Computed values

Compound, Space group, Case, measured, Theory, Remark, Result
α-SnS, -, "uniaxial [001] strain of +1%, laterally clamped", "unstrained SnS (orthorhombic, Pnma): hole mass 0.95 m_e (density-of-states)", rev-vdW-DF2, -, hole conductivity effective mass (directional harmonic mean) 0.312 m_e; energy relative to the unstrained structure 0.243 meV atom⁻¹; uniaxial stress (tension positive) 0.395 GPa
BaAl2SnO6, R32, at 1.5 GPa, -, DFT-PBE, doubtful, hole conductivity effective mass (directional harmonic mean) 1.184 m_e